Calculations on the gas-phase reaction Sb(SiMe3)Cl2 → SbCl2 + SiMe3 with a collision-limit estimate on CCSD(T)//PBE0-D3(BJ) (remark: not checked against measurements) yield a log10 of an upper bound on the high-pressure rate constant in s⁻¹ (200 °C) of -8.4, a log10 of an upper bound on the high-pressure rate constant in s⁻¹ (300 °C) of -3.6 and a log10 of an upper bound on the high-pressure rate constant in s⁻¹ (400 °C) of -0.2. Calculations on the gas-phase reaction ZnCl(OH) → ZnCl + OH with a collision-limit estimate on ωB97M(2)//PBE0-D3(BJ) (remark: not checked against measurements) yield a log10 of an upper bound on the high-pressure rate constant in s⁻¹ (200 °C) of -27.9, a log10 of an upper bound on the high-pressure rate constant in s⁻¹ (300 °C) of -20.0 and a log10 of an upper bound on the high-pressure rate constant in s⁻¹ (400 °C) of -14.5. Calculations on the gas-phase reaction VMeCl3 → VCl3 + Me with a collision-limit estimate on r2SCAN-D4//PBE0-D3(BJ) (remark: not checked against measurements) yield a log10 of an upper bound on the high-pressure rate constant in s⁻¹ (200 °C) of -2.7, a log10 of an upper bound on the high-pressure rate constant in s⁻¹ (300 °C) of 0.8 and a log10 of an upper bound on the high-pressure rate constant in s⁻¹ (400 °C) of 3.3. With a collision-limit estimate on ωB97M-V//PBE0-D3(BJ), we obtain for the gas-phase reaction WEt6 → WEt5 + Et (remark: not checked against measurements) a log10 of an upper bound on the high-pressure rate constant in s⁻¹ (200 °C) of 8.0, a log10 of an upper bound on the high-pressure rate constant in s⁻¹ (300 °C) of 10.3 and a log10 of an upper bound on the high-pressure rate constant in s⁻¹ (400 °C) of 12.0. With a collision-limit estimate on ωB97M(2)//PBE0-D3(BJ), we obtain for the gas-phase reaction Ge(triaz)2 → Ge(triaz) + triaz (triaz: 1,3-diisopropyltriazenido) (remark: not checked against measurements) a log10 of an upper bound on the high-pressure rate constant in s⁻¹ (200 °C) of -10.7, a log10 of an upper bound on the high-pressure rate constant in s⁻¹ (300 °C) of -5.0 and a log10 of an upper bound on the high-pressure rate constant in s⁻¹ (400 °C) of -1.0. With a collision-limit estimate on ωB97M(2)//PBE0-D3(BJ), we obtain for the gas-phase reaction [Y(SiMe3)3]2 → 2 Y(SiMe3)3 (remark: not checked against measurements) a log10 of an upper bound on the high-pressure rate constant in s⁻¹ (200 °C) of -18.7, a log10 of an upper bound on the high-pressure rate constant in s⁻¹ (300 °C) of -11.6 and a log10 of an upper bound on the high-pressure rate constant in s⁻¹ (400 °C) of -6.7. Calculations on the gas-phase reaction LuF3 → LuF2 + F with a collision-limit estimate on CCSD(T)//PBE0-D3(BJ) (remark: not checked against measurements) yield a log10 of an upper bound on the high-pressure rate constant in s⁻¹ (200 °C) of -51.6, a log10 of an upper bound on the high-pressure rate constant in s⁻¹ (300 °C) of -39.7 and a log10 of an upper bound on the high-pressure rate constant in s⁻¹ (400 °C) of -31.3. Calculations on the gas-phase reaction Ga(allyl)3 → Ga(allyl)2 + allyl with a collision-limit estimate on r2SCAN-D4//PBE0-D3(BJ) (remark: not checked against measurements) yield a log10 of an upper bound on the high-pressure rate constant in s⁻¹ (200 °C) of -3.6, a log10 of an upper bound on the high-pressure rate constant in s⁻¹ (300 °C) of 0.4 and a log10 of an upper bound on the high-pressure rate constant in s⁻¹ (400 °C) of 3.2. With a collision-limit estimate on ωB97M(2)//PBE0-D3(BJ), we obtain for the gas-phase reaction BMe2(OiPr) → BMe2 + OiPr (remark: not checked against measurements) a log10 of an upper bound on the high-pressure rate constant in s⁻¹ (200 °C) of -44.3, a log10 of an upper bound on the high-pressure rate constant in s⁻¹ (300 °C) of -33.0 and a log10 of an upper bound on the high-pressure rate constant in s⁻¹ (400 °C) of -25.2. Calculations on the gas-phase reaction [CuMe]2 → 2 CuMe with a collision-limit estimate on CCSD(T)//PBE0-D3(BJ) (remark: not checked against measurements) yield a log10 of an upper bound on the high-pressure rate constant in s⁻¹ (200 °C) of 0.9, a log10 of an upper bound on the high-pressure rate constant in s⁻¹ (300 °C) of 3.5 and a log10 of an upper bound on the high-pressure rate constant in s⁻¹ (400 °C) of 5.3. Calculations on the gas-phase reaction [Zn(OiPr)2]2 → 2 Zn(OiPr)2 with a collision-limit estimate on ωB97M(2)//PBE0-D3(BJ) (remark: not checked against measurements) yield a log10 of an upper bound on the high-pressure rate constant in s⁻¹ (200 °C) of 0.4, a log10 of an upper bound on the high-pressure rate constant in s⁻¹ (300 °C) of 3.8 and a log10 of an upper bound on the high-pressure rate constant in s⁻¹ (400 °C) of 6.3. Calculations on the gas-phase reaction Ge(dmae)2 → Ge(dmae) + dmae (dmae: 2-dimethylaminoethoxo) with a collision-limit estimate on ωB97M(2)//PBE0-D3(BJ) (remark: not checked against measurements) yield a log10 of an upper bound on the high-pressure rate constant in s⁻¹ (200 °C) of -23.6, a log10 of an upper bound on the high-pressure rate constant in s⁻¹ (300 °C) of -15.8 and a log10 of an upper bound on the high-pressure rate constant in s⁻¹ (400 °C) of -10.2.